Mo2Ga3 in P4/m
functional: r²SCAN
ΔH_f: -0.03 eV atom⁻¹